Crystal	Space group	Case	lab value	Theory	Remark	Mean electron effective mass [electron masses]
C5H5ClIP	P21/m	-	-	HLE16	doubtful	4.80
BeP2	P21/c	-	-	DFT (PBEsol)	doubtful	0.45
C4H9PO4S	Pc	+3% uniaxial strain along [001]	-	DFT-LDA	doubtful	4.39
Ag2LaSbTe3S	Pm	constrained to the Na2LaSbTe3S lattice	-	DFT (PBEsol)	-	0.30
brookite TiO2	Pbca	+3.6% shear strain between [001] and [100]	unstrained TiO2 (anatase, I41/amd): electron mass 1 m_e (approximate)	optPBE-vdW	-	1.37
β-Ge3N4	P63/m	+2.4% shear strain between [1-100] and [11-20]	-	MS0	-	0.24
NaLiZnS2	P3m1	-0.75% biaxial strain parallel to (0001)	-	HSE06 hybrid DFT	-	0.23
C24H22N2O4	P-1	-	-	rVV10	doubtful: two programs disagree under rVV10	2.44
As2S3	P-1	-	-	r²SCAN+D3(BJ)	doubtful	0.89
alpha-As2Te3	C2/m	+1.5% shear strain between [001] and [010]	unstrained As2Te3 (C2/m): electron mass 0.36 m_e (300 K)	rev-vdW-DF2	-	0.17
coesite (SiO2)	-	-2% biaxial strain parallel to (100)	SiO2 (amorphous): electron mass 0.5 m_e (film, tunnelling effective mass, thermally grown thin oxide, Fowler-Nordheim tunnelling)	r2SCAN meta-GGA	-	0.47
C2H6Br5SeTa	Cmc21	+0.8% biaxial strain parallel to (100)	-	rVV10	doubtful	3.94
C6H6BrN	P21/m	-	-	DFT-LDA	doubtful	4.14
Nb2O5	P-1	under 12 GPa pressure	Nb2O5 (α): electron mass 4 m_e (oxygen-deficient, n-type, Seebeck effect)	HSE06+D3	-	1.25
K2PdHg2Cl8	C2/m	-1.5% biaxial strain in the (100) plane	-	DFT (PBEsol)	doubtful	1.46
massicot (PbO)	-	+3.6% biaxial strain parallel to (100), zero out-of-plane strain	-	MGGAC	-	0.37